First-principles data

Mn2O9Pb2Si2 [Pca21] was studied in r²SCAN+U, where its largest local moment equals 3.33 μ_B, its μ_0M equals 0.00 T and its energy of the lowest non-ferromagnetic order relative to the ferromagnetic state equals -3 meV per magnetic atom.